Formula	Case	Method	Unit-cell edge length a [Å]	Mean dopant-site bond length (CN = 13) [Å]	Lattice volume change on a per-atom basis [%]
B20 ruthenium monosilicide	W_Ru, 1 of 16 replaced	r²SCAN	4.718	2.718	0.621